Simulation summary

| Crystal | Space group | System | Theory | Remark | Result |
|---|---|---|---|---|---|
| Cd4ZnS4Se | R3m, #160 | +1.2% (0001) biaxial strain | Stillinger-Weber (force field) | - | strain energy 3.010 meV/atom; average in-plane normal stress (+ tensile, − compressive) 1.629 GPa |
| NaLi2BiI6 | R3 | +1.5% biaxial strain in the (0001) plane | AM05 | - | strain energy 1.188 meV/atom; average in-plane normal stress (+ tensile, − compressive) 0.373 GPa |
| Ir3Ga2Al | P4/mmm, #123 | -0.75% (001) biaxial strain | hybrid DFT (HSE06) | - | strain energy 1.772 meV/atom; average in-plane normal stress (+ tensile, − compressive) -2.921 GPa |
| CdSiBi2 | I-42d, #122 | uniaxial strain ∥ [100]: +2%, transverse dimensions constant | DFT-LDA | - | strain energy 2.530 meV/atom; longitudinal stress in uniaxial tension (+) or compression (−) 1.263 GPa |
| Mg2ZnCdSe4 | Cm, #8 | +2% (010) biaxial strain | SOGGA | - | strain energy 5.162 meV/atom; average in-plane normal stress (+ tensile, − compressive) 1.698 GPa |
| Mg2STe | R3m, #160 | applied [1-100]–[0001] shear of +3% | DFT (PBEsol) | - | strain energy 0.819 meV/atom; shear component of the stress tensor 0.320 GPa |
| In2SnS | I-42d | -1.5% biaxial strain in the (001) plane | DFT-LDA | - | strain energy 2.368 meV/atom; average in-plane normal stress (+ tensile, − compressive) -0.813 GPa |
| ZnAl2O4 spinel | - | [111] axis strained uniaxially by -0.75% | optB86b-vdW | - | strain energy 0.640 meV/atom; longitudinal stress in uniaxial tension (+) or compression (−) -2.543 GPa |
| 1T-HfSe2 | P-3m1, #164 | under biaxial strain of +1.5% in the (0001) plane, other dimensions fixed | DFT-LDA | - | strain energy 3.857 meV/atom; average in-plane normal stress (+ tensile, − compressive) 2.143 GPa |
| 3C-SiC | F-43m | +4.5% biaxial strain in the (111) plane | GFN1-xTB (tight binding) | - | strain energy 64.15 meV/atom; average in-plane normal stress (+ tensile, − compressive) 18.74 GPa |
| In3Ga2N4As | R3m, #160 | [0001] axis strained uniaxially by +0.75% | PET-OMAD-S (machine-learned potential) | - | strain energy 0.518 meV/atom; longitudinal stress in uniaxial tension (+) or compression (−) 1.391 GPa |
| BaTe | Pm-3m | -0.5% biaxial strain in the (001) plane | DFT (PBEsol) | - | strain energy 0.626 meV/atom; average in-plane normal stress (+ tensile, − compressive) -0.482 GPa |
| Fr6H2BrCl3 | Cm, #8 | under biaxial strain of +3% in the (100) plane, other dimensions fixed | DFT (r2SCAN) | - | strain energy 5.100 meV/atom; average in-plane normal stress (+ tensile, − compressive) 0.602 GPa |
| Sc2GaAlN4 | P4/mmm | +2.4% biaxial strain in the (001) plane, other dimensions held | DFT (PBEsol) | - | strain energy 17.07 meV/atom; average in-plane normal stress (+ tensile, − compressive) 10.85 GPa |
| R-Nb2O5 | C2/m | +2% uniaxial strain along [010], other dimensions held | DFT (r2SCAN) | - | strain energy 5.284 meV/atom; longitudinal stress in uniaxial tension (+) or compression (−) 5.983 GPa |
| LiH | R3m, #160 | -4.5% (0001) biaxial strain | r2SCAN+D4 | - | strain energy 12.48 meV/atom; average in-plane normal stress (+ tensile, − compressive) -6.067 GPa |
| Mg2Cd3Se3Te2 | R3m, #160 | [0001] axis strained uniaxially by -3.6% | DFT (PBEsol) | - | strain energy 6.233 meV/atom; longitudinal stress in uniaxial tension (+) or compression (−) -1.798 GPa |
| AlB2PAs2 | Imm2, #44 | [010] axis strained uniaxially by +2% | DFT (PBEsol) | - | strain energy 4.015 meV/atom; longitudinal stress in uniaxial tension (+) or compression (−) 4.112 GPa |
| Al2NP | R3m, #160 | -2.4% (0001) biaxial strain | HSE06+D3(BJ) | doubtful: the cell isn't fully relaxed | strain energy 14.14 meV/atom; average in-plane normal stress (+ tensile, − compressive) -5.976 GPa |
| tetragonal AgGaS2 | - | +1.5% (110) biaxial strain | DFT (PBEsol) | - | strain energy 3.337 meV/atom; average in-plane normal stress (+ tensile, − compressive) 1.690 GPa |
| Mg5ZnO6 | P4/mmm, #123 | under biaxial strain of +3% in the (001) plane, other dimensions fixed | DFT (r2SCAN) | - | strain energy 18.83 meV/atom; average in-plane normal stress (+ tensile, − compressive) 10.24 GPa |
| coesite (SiO2) | C2/c | +1% biaxial strain in the (010) plane, other dimensions held | DFT (r2SCAN) | - | strain energy 1.964 meV/atom; average in-plane normal stress (+ tensile, − compressive) 2.740 GPa |
| InAlS3 | R3c | -3% uniaxial strain along [0001] | DFT (r2SCAN) | - | strain energy 6.891 meV/atom; longitudinal stress in uniaxial tension (+) or compression (−) -3.739 GPa |
| orthorhombic BaSi2 | Pnma, #62 | [001] axis strained uniaxially by +1.5% | DFT (r2SCAN) | - | strain energy 0.992 meV/atom; longitudinal stress in uniaxial tension (+) or compression (−) 0.708 GPa |
| BeZn4SeTe4 | Imm2, #44 | -1.5% (001) biaxial strain | PET-OMAD-S+D3(BJ) (machine-learned potential) | - | strain energy 2.662 meV/atom; average in-plane normal stress (+ tensile, − compressive) -1.163 GPa |
| CsLiSnBr4Cl2 | C2, #5 | under biaxial strain of -3% in the (001) plane, other dimensions fixed | SG4 | - | strain energy 6.059 meV/atom; average in-plane normal stress (+ tensile, − compressive) -0.912 GPa |
| Sn2GeSi | P-4m2, #115 | -1% (001) biaxial strain | PET-OMAD-S (machine-learned potential) | - | strain energy 1.377 meV/atom; average in-plane normal stress (+ tensile, − compressive) -0.803 GPa |
| Ru3Pt2Ni | P4/mmm | -0.75% biaxial strain in the (100) plane | MACE-MPA-0 (machine-learned potential) | - | strain energy 2.454 meV/atom; average in-plane normal stress (+ tensile, − compressive) -3.781 GPa |
| La2Rh2Ag | P2/m | -1.2% biaxial strain in the (001) plane | PET-MAD-S 1.6 (machine-learned potential) | - | strain energy 3.143 meV/atom; average in-plane normal stress (+ tensile, − compressive) -1.820 GPa |
| 2H-YCuO2 | P63/mmc | -0.8% biaxial strain in the (10-10) plane | DFT (PBEsol) | - | strain energy 1.723 meV/atom; average in-plane normal stress (+ tensile, − compressive) -2.144 GPa |
| RbCO3 | R-3c, #167 | -3.6% (11-20) biaxial strain | DFT (PBEsol) | - | strain energy 3.601 meV/atom; average in-plane normal stress (+ tensile, − compressive) -0.839 GPa |
| K2Cd2OSe2 | C2/m, #12 | under biaxial strain of +3% in the (010) plane, other dimensions fixed | r2SCAN+rVV10 | - | strain energy 9.020 meV/atom; average in-plane normal stress (+ tensile, − compressive) 1.823 GPa |